First-principles data

adsorbate-free Ir (111) facet, C atom (bonded to 3 H and Al; C-Al 1.98 Å) of intact adsorbed AlHMe2, areal coverage of 0.98 per square nanometer by RPBE ΔSCF on r2SCAN+rVV10 geometries (remark: its lab check passed, but had no case like this; at best metastable, as a reacted form is lower) -> core-level C 1s binding energy (from the Fermi level, calibrated to one measured line) 283.08 eV
surface reaction Si3H8* → SiH3SiH2SiH2* + H* on the silicon-terminated (111) face of C54-phase TiSi2 at an initial N(CH3)2 coverage of 3.7 per nm², surface cell area 1.36 nm² by RPBE//rev-vdW-DF2 (remark: an adsorbed state may be short-lived; it may split as it lands; the surface itself rearranges; the layer rearranges into a higher form than its reference, and a lower one may exist; the reactant is unbound in this method, so this means little) -> activation barrier from the adsorbed reactant 1.82 eV
scission of the Si–N bond of SiF2–NH in the SiNx ring cluster SiF2NH(SiH2NH)2 by HF accompanied by H3O⁺ in aqueous solution, microsolvated by 3 additional H2O, c(preassociated etchant) = 1 mol/L, associative path by ωB97M-V/SMD//B3LYP-D4 (remark: this method missed its lab check; ωB97M-V's Si-N barriers are far below those from measured etch rates) -> gas-phase electronic part of the Gibbs energy barrier at 25 °C -68.1 kJ/mol, continuum solvation part of the Gibbs energy barrier at 25 °C 36.7 kJ/mol, zero-point part of the Gibbs energy barrier at 25 °C 6.4 kJ/mol, thermal enthalpy part of the Gibbs energy barrier at 25 °C 6.1 kJ/mol, entropic (-TΔS) part of the Gibbs energy barrier at 25 °C 43.2 kJ/mol
ruthenium (Ru) [#194], F randomly substituted for Ru, 3.1 defects per 100 lattice sites by LDA on PBEsol geometries (remark: many defects may have changed form on relaxing) -> density of states at the Fermi level 0.82 states/(eV atom)
Si30C10O55H30 supercell representing OSG (SiCOH) with 1 terminal methyl per 3 Si, one HCl molecule, one amorphous cell, at the diffusion path's bottleneck, nearest atom 1.07 Å from its center in the gas-free matrix, minimum penetrant–matrix distance H–O 1.76 Å by rev-vdW-DF2 on r2SCAN+rVV10 geometries (remark: not checked against measurements; the glass is a bond-switching model; one of the path's saddles is unconfirmed, so the barrier may be too low; the top is approximate, as no saddle converged) -> barrier to permeation (highest point of the easiest path through the glass, relative to the free gas) 0.22 eV, barrier to diffusion (highest point of the easiest path through the glass, relative to the lowest site) 0.64 eV
NH3-mediated hydrolytic cleavage of the Si–Si bond of the silicon model cluster SiH(SiH3)F-SiH3 in water, 3 additional explicit water molecules, 1 M etchant, associative mechanism by ωB97M-V/SMD//B3LYP-D4 (remark: this method missed its lab check) -> Gibbs energy of the reactant complex relative to the separated reactants (25 °C) 20.7 kJ/mol, Gibbs energy of the first transition state relative to the separated reactants (Si-O forms and H transfer, 25 °C) 25.4 kJ/mol, Gibbs energy of the intermediate relative to the separated reactants (adduct, 25 °C) 17.1 kJ/mol, Gibbs energy of the second transition state relative to the separated reactants (Si-Si breaks and H transfer, 25 °C) 47.6 kJ/mol, Gibbs energy of the product complex relative to the separated reactants (25 °C) -88.8 kJ/mol
α-cristobalite SiO2(101) with 4.9 single silanols per nm², N atom (in CH6AlN2; bonded to H, N and Al; accepting an H bond from O) of the adsorbed product of the step O-AlMe2* + N2H4 → O-AlMe(NHNH2)* + CH4 (earlier: AlMe3 monomer binds at O-H and loses Me as CH4), coverage 0.61 per nm² by r2SCAN ΔSCF on r2SCAN+rVV10 geometries (remark: not checked against measurements; the product may have lower forms) -> core-level N 1s binding-energy shift (relative to N bonded to 2 H and N in gaseous N2H4) -0.91 eV, initial-state part of the N 1s shift (relative to N bonded to 2 H and N in gaseous N2H4) 0.73 eV, final-state (screening) part of the N 1s shift (relative to N bonded to 2 H and N in gaseous N2H4) -1.64 eV
gas-phase abstraction Cu(P(CH3)3)Cp + OH → Cu(P(CH2)(CH3)2)Cp + H2O by ωB97M-V//ωB97X-D3(BJ) (remark: this method missed its lab check on activation energies) -> activation enthalpy at 298 K (from separated reactants, doublet path) -46.0 kJ/mol
beta-Ga2O3 [C2/m, no. 12], Li–Al complex (Li_Ga–Al_Ga), charge 0, spin 1, on the Ga site with 4 O at a mean 1.84 Å and the Ga site with 6 O at a mean 2.00 Å, about C1 symmetry, nucleus: Li with 4 O at 1.84 to 1.98 Å, part of the defect, 1.96 Å from the atom with the most spin by hybrid DFT (HSE06) -> principal ⁷Li hyperfine value (smallest in size) -1.05 MHz, principal ⁷Li hyperfine value (middle in size) -2.76 MHz, principal ⁷Li hyperfine value (largest in size) -5.38 MHz
AlCl adsorbed on the (100) facet of NiAl with Al as the terminating layer by rev-vdW-DF2 (remark: this method missed its lab check) -> adsorption energy (negative if bound) -2.64 eV, formation energy (against Al(s), HCl(g) and H2(g)) -2.25 eV
zinc-blende ZnSe [F-43m], vacancy of Se, net spin 1 μB at charge +1 and 0 μB at charge 0 by HISS (remark: one charge is never the lowest (negative U)) -> mass-weighted displacement ΔQ between the charge states (+1/0) 12.18 amu^½ Å, largest displacement of an atom between the charge states (+1/0) 0.88 Å
O-deficient site (V_O) with added S close to the a-HfO2/a-SiO2 interface, a-HfO2 side of interface 1, d = 0.3 Å by hybrid DFT (HSE06) (remark: one site in one model; the passivant doesn't stay bonded at the defect) -> net spin moment (charge state +6) 0.00 μB, length of the S atom's shortest bond, to O (charge state +6) 1.423 Å, intrinsic atomic orbital (IAO) charge of the S atom (charge state +6) 1.64 e
Sb-doped 2H-WS2 (P63/mmc, 6.25% of S sites substituted, 2.3×10²¹ cm⁻³), layered bulk, periodic dopants (q = 0), undoped r2SCAN+rVV10 cell, w/o SOC by r2SCAN on r2SCAN+rVV10 geometries (remark: not checked against measurements; its carriers are neither clearly free nor bound) -> magnetic moment per dopant 0.57 μB, magnetic moment on Sb 0.13 μB, magnetic moment on Sb's neighbors 0.16 μB
Si dangling bond (three C back-bonds) near the nitrided SiO2/4H-SiC(0001) and (000-1) interfaces, 0.7 Å into the 4H-SiC from interface 1, the Si face, (0001), of 4H-SiC against nitrided SiO2, total charge 0, reaction: Si-F + H2O → Si-OH + HF by hybrid DFT (HSE06) (remark: one path at one site in one model; an end point may not be fully relaxed; not checked against measurements) -> energy of the transition state relative to the neutral passivated site alone and H2O in the gas 1.77 eV, energy of the final state relative to the neutral passivated site alone and H2O in the gas 0.22 eV
bare (110)-oriented Mo, band of the antisymmetric deformation of CH3 bonded to three Mo (mixed with the umbrella of CH3 bonded to three Mo; the lower in wavenumber of 2 such; one mode per cell) at the reacting site after the step AlMe2(OiPr) → AlMe(OiPr)* + Me*, cell area 1.1 nm² by DFT-PBEsol (remark: such values missed their lab check in r2SCAN+rVV10; the product may have lower forms) -> harmonic wavenumber 1230 cm-1
bare (-111) surface of the monoclinic polymorph of ZrO2, ordered monolayer of the thiol C6H5F9S (R-SH → RS* + H*, R = 1H,1H,2H,2H-perfluorohexyl, H* on a surface anion), packing density 3.38 molecules/nm², 3 per supercell by optB88-vdW on rev-vdW-DF2 geometries (remark: this kind of calculation missed its lab check; such changes were mostly too negative; protons moved, so the layer isn't quite the equation's product) -> change in work function on coating (the step in the vacuum level, with no band bending) 0.16 eV
non-crystalline In–Ga–Zn oxide with [In]:[Ga]:[Zn] = 1:4:1, O atom (neighbours Ga at 1.82 Å (which has 4 O), Zn at 2.00 Å (4 O), In at 2.18 Å (6 O)), defect-free, melt-quenched sample 5, broadened by 1 eV, energy scale aligned to the experimental peak of ZnO by LAK with a full core hole on r2SCAN geometries (remark: not checked against measurements; a learned potential made the glass) -> peak cross-section of the O K-edge absorption (1st of 3 peaks) 0.99 Mb, peak cross-section of the O K-edge absorption (2nd of 3 peaks) 0.95 Mb, peak cross-section of the O K-edge absorption (3rd of 3 peaks) 0.45 Mb
reaction Ru(acac)3* → Ru(CH3C(O)CC(CH3)O)(acac)2* + H* on Al-terminated RuAl(100) precovered with 11.2 H per nm², 1.61 nm² cell, acac: acetylacetonate by RPBE//rev-vdW-DF2 (remark: the barrier may be far too high, as the path may not begin at the reactant's lowest pose) -> activation barrier from the adsorbed reactant 3.65 eV
amorphous As2Se3 network, reaction Se-Se + HCl → Se-Cl + H-Se of one molecule with one Se-Se bond, at one 2.33 Å bond picked as typical, with the attacked Se bonded to 1 Se and 1 As, and the leaving Se to 1 Se and 1 As at an angle of 108° to the bond, at the transition state by r2SCAN+rVV10 (remark: a learned potential made the glass; the highest of 2 saddles; a higher saddle may lie on the way) -> imaginary wavenumber with the rest of the glass held still 35 cm-1, distance from the attacked Se to the leaving Se 2.43 Å, distance from the attacked Se to the molecule's Cl 3.60 Å, distance from the molecule's Cl to the transferred H 2.49 Å, distance from the leaving Se to the transferred H 1.49 Å
short-circuited Pt(111)/wurtzite Al0.67Sc0.33N(0001)/Pt(111) capacitor, 8 cation planes thick, ordered alloy with zigzag chains of the rarer cation, fcc Pt strained to fit the film, abrupt single-domain model, with Ga in place of all the outermost cations at its top interface, polarized away from the top interface, planes counted from the interface that the polarization points away from by r2SCAN+rVV10 (remark: not checked against measurements) -> mean cation Bader charge in cation plane 7 2.24 e, mean cation Bader charge in cation plane 8 2.20 e
MgAl2O4 spinel [Fd-3m], interstitial Ni, with the pure elements as reservoirs by r2SCAN with HSE06 band edges (remark: a lower state may be missing; not checked against measurements) -> formation energy with Fermi level in mid gap 4.54 eV, most stable charge with Fermi level in mid gap 2 e
OH-terminated m-HfO2(-111) (terminal OH: 2.3 nm⁻², bridging OH: 2.3 nm⁻²), C atom (bonded to H, 2 C and Hf; one of 5 alike) of intact adsorbed HfCp(NMe2)3, areal coverage of 0.76 per square nanometer by r2SCAN ΔSCF on r2SCAN+rVV10 geometries (remark: not checked against measurements) -> core-level C 1s binding-energy shift (relative to C bonded to H, 2 C and Hf in gaseous HfCp(NMe2)3) 0.04 eV
alpha-Al2O3, Zn substitutional on Al, net spin moment: 1 μB for charge 0, 0 μB for charge -1 by hybrid DFT (HSE06) (remark: such energies were too low in their lab check) -> vertical emission energy if radiative (electron capture at charge 0) 6.19 eV, vertical photoionization energy (electron release from charge -1) 7.87 eV, vertical emission energy if radiative (hole capture at charge -1) 0.24 eV, vertical photoionization energy (hole release from charge 0) 1.92 eV
SiO2 on Si(001) under 1.5% biaxial tension, O atom (bonded to 2 Si at 1.63 to 1.70 Å with an angle of 148°; 2.2 Å from the defect's centre; 1.8 Å into the Si from the interface) at a Si vacancy (charge 0; 2.1 Å into the Si from the interface) in a stack by HSE06 ΔSCF (remark: atoms' shifts narrowly missed their lab check; one small model of the interface; atoms move off their sites) -> core-level O 1s binding-energy shift (relative to the same atom without the defect) -0.54 eV